Calculated properties

With HSE06, we obtain for S on O's site next to Sc on Hf's site in monoclinic HfO2 (space group P21/c) (remark: the host may rearrange around S_O–Sc_Hf(+7); S_O–Sc_Hf(+7) may not be converged; a level of S_O–Sc_Hf may be missing) a metastable transition level (+6/+7) above Ev of 1.59 eV and a metastable transition level (+6/+7) below Ec of 4.10 eV.
Calculations on the P-vacancy pair (P_Te–V_Te) in zincblende cadmium telluride with r2SCAN (remark: the host may rearrange around P_Te–v_Te(-1)) yield a metastable acceptor level (-1/0) above Ev of 0.50 eV.
Calculations on the Ge-Ti pair (Ge_Al–Ti_Al) in alpha-aluminum oxide with r2SCAN yield a metastable donor level (0/+1) above Ev of 5.05 eV and a metastable acceptor level (-1/0) above Ev of 4.41 eV.
With HSE06, we obtain for Ca on Zr's site next to Ca on Zr's site in monoclinic ZrO2 (space group P21/c) (remark: the host may rearrange around Ca_Zr–Ca_Zr(-2)) a metastable triple acceptor level (-3/-2) above Ev of 2.49 eV and a metastable triple acceptor level (-3/-2) below Ec of 2.71 eV.
Calculations on Mg on Si's site next to Sn on Si's site in α-quartz SiO2 (space group P3221) with r2SCAN (remark: the host may rearrange around Mg_Si–Sn_Si(0)) yield a metastable donor level (0/+1) above Ev of -0.76 eV.
With HSE06, we obtain for the Ga-Sc pair (Ga_Hf–Sc_Hf) in HZO (space group No. 7) (ordered alloy) (remark: Ga_Hf–Sc_Hf(-4) can rearrange into a lower defect; some electrons of Ga_Hf–Sc_Hf(-4) may be the host's own; the host may rearrange around Ga_Hf–Sc_Hf(-4)) a metastable transition level (-4/-3) above Ev of 5.27 eV and a metastable transition level (-4/-3) below Ec of 0.31 eV.
With HSE06, we obtain for the Ga-Mg pair (Ga_Ti–Mg_Ti) in rutile titania (remark: sensitive to the host's soft mode; the host may rearrange around Ga_Ti–Mg_Ti(+2)) a metastable double donor level (+1/+2) above Ev of 0.40 eV and a metastable double donor level (+1/+2) below Ec of 2.99 eV.
Calculations on the S-vacancy pair (S_O–V_O) in β-gallium(III) oxide (space group No. 12) with r2SCAN yield a metastable transition level (+3/+4) above Ev of 0.95 eV, a metastable triple donor level (+2/+3) above Ev of -0.52 eV, a metastable double donor level (+1/+2) above Ev of 2.56 eV and a metastable donor level (0/+1) above Ev of 1.53 eV.
With HSE06, we obtain for the Sb-vacancy pair (Sb_Sn–V_Sn) in rutile stannic oxide (space group No. 136) (remark: the host may rearrange around Sb_Sn–v_Sn(0); Sb_Sn–v_Sn can rearrange into a lower defect) a metastable acceptor level (-1/0) above Ev of 2.20 eV and a metastable acceptor level (-1/0) below Ec of 0.65 eV.
With HSE06, we obtain for the As-vacancy pair (As_N–V_N) in wurtzite gallium(III) nitride a metastable triple donor level (+2/+3) above Ev of 0.50 eV, a metastable triple donor level (+2/+3) below Ec of 2.69 eV, a metastable double donor level (+1/+2) above Ev of 0.43 eV and a metastable double donor level (+1/+2) below Ec of 2.77 eV.
Calculations on an indium–oxygen divacancy (V_In–V_O) in IGZO (space group No. 10) (ordered alloy) with PBE0 yield a metastable donor level (0/+1) above Ev of 0.78 eV.